{"formula": "(1 1 0) TaVO4 surface", "sg": "No. 12", "case": "outermost layer O, subsurface O and V", "xc": "r2SCAN+U", "moment within spheres of topmost atoms (V) [μB]": 1.47}
{"formula": "(1 0 1) rutile MnF2 surface", "case": "outermost layer F, subsurface Mn, from the bulk band edges", "xc": "r2SCAN+U", "ionization energy [eV]": 6.40}